Computed values

HfZrTi2Ni4Ge4 (Pm) (+3.38% shear strain between [010] and [001]) was studied in hybrid DFT (HSE06), where its lowest optical phonon at the zone centre (negative if imaginary) equals 113.6 cm⁻¹. Within hybrid DFT (HSE06), Mg4RhAg (P4/mmm) (at 4.5 GPa) is found to have a lowest optical phonon at the zone centre (negative if imaginary) of 76.19 cm⁻¹. Na2ScInCl6 (R3) was studied in DFT (r2SCAN), where its lowest optical phonon at the zone centre (negative if imaginary) equals 43.52 cm⁻¹, its mean electronic relative permittivity equals 3.203, its long-wavelength refractive index (mean over directions) equals 1.790 and its birefringence (extraordinary less ordinary index) equals 0.001. W5Ag (Cmmm) (+1% isotropic strain within the (001) plane) was studied in DFT (r2SCAN), where its lowest optical phonon at the zone centre (negative if imaginary) equals -32.98 cm⁻¹.